[r²SCAN+U] PtFeMg₂O₆ [#146] (remark: without LO-TO splitting): highest phonon wavenumber at q = 0 (without LO–TO splitting) = 655 cm⁻¹
[DFT (r2SCAN)] Au₃RhHf₂ [#99]: T_c using a Morel–Anderson pseudopotential μ* of 0.10 = 1.7 K, T_c using a Morel–Anderson pseudopotential μ* of 0.16 = 0.69 K
[r²SCAN+rVV10] Al₂CaTe₄ [#125], at T = 600 K: median group velocity of heat-carrying phonons along the direction of highest thermal conductivity = 1.6 km s⁻¹, τ_median of heat carriers along the axis of largest κ = 3.6 ps
[DFT (r2SCAN)] florenskyite (FeTiP): highest phonon frequency ω_max = 428 cm⁻¹, mean vibrational frequency = 265 cm⁻¹, Debye temperature θ_D from the average phonon frequency = 508 K, largest phonon band gap = 61 cm⁻¹, zero-point energy (ZPE) = 49.2 meV/atom, mass-specific isochoric heat capacity at 298 K = 0.480 kJ/(kg K)